First-principles data

compound, space group, functional, electron effective mass along [010] [m0], electron effective mass m_e* at 15° from the (001) normal [m0], m_e* at 15° from a [m0]
LiY₃Si₂O₈F₂, "C2/c, #15", r2SCAN meta-GGA, 1.0, 1.1, 1.1